compound  system  theory  remark  result
V_O in a-SnO2  mean over sites  DFT-r2SCAN  a learned potential made the glass; not checked against measurements  lowest single-hop barrier (charge +2, the vacancy moves) 0.77 eV
interstitial oxygen in amorphous Ga2O3  mean over sites  DFT-HSE06  a learned potential made the glass; not checked against measurements; it may sooner change its charge at most sites; a lower hop is often missed  lowest single-hop barrier (charge 0, the O-O bond passes to another pair of O) 1.48 eV
O interstitial in amorphous In-Zn-O (In:Zn = 5:1)  mean over sites  HISS  a learned potential made the glass; not checked against measurements; it may sooner change its charge at most sites; a lower hop is often missed  lowest single-hop barrier (charge -2, the spare oxide ion moves on) 0.92 eV; lowest single-hop barrier (charge 0, the O-O bond passes to another pair of O) 1.90 eV
an interstitial O2 molecule in amorphous Ga-Zn oxide (Ga:Zn = 5:1)  mean over sites beside voids  DD-PBE0  a learned potential made the glass; not checked against measurements; it may sooner change its charge at most sites; a lower hop is often missed; one hop doesn't show how mobile it is  lowest single-hop barrier (charge 0, O2 moves to another place) 1.89 eV
an O vacancy in amorphous In-Sb oxide (In:Sb = 5:1)  mean over sites  DFT-r2SCAN  a learned potential made the glass; not checked against measurements  lowest single-hop barrier (charge +2, the vacancy moves) 0.51 eV
oxygen interstitial (O_i) in a-In-Ga-Zn-O with In:Ga:Zn = 1:3:2  mean over sites  DFT-r2SCAN  a learned potential made the glass; not checked against measurements; it may sooner change its charge at most sites; a lower hop is often missed  lowest single-hop barrier (charge 0, the O-O bond passes to another pair of O) 1.03 eV
Cl on O's site in amorphous In-Ga-Zn oxide (In:Ga:Zn = 2:2:1)  mean over sites  DD-PBE0  a learned potential made the glass; not checked against measurements; a lower hop is often missed; one hop doesn't show how mobile it is; the sites that gave a value needn't be typical  lowest single-hop barrier (charge +1, Cl moves to another place) 1.19 eV